TiN(111), with a full layer of O in the places of the next N, and H on one O in three, reaction O-H* + Ru(acac)2(CO)2 → O-Ru(acac)(CO)2* + Hacac (Ru(acac)2(CO)2 = bis(acetylacetonato)dicarbonylruthenium), 1.62 nm² cell by rev-vdW-DF2//r2SCAN+rVV10 (remark: not checked against measurements) -> reaction energy including product desorption, relative to the separated reactants -0.16 eV, reaction energy from the separated reactants to the separated products, with the surface annealed -0.38 eV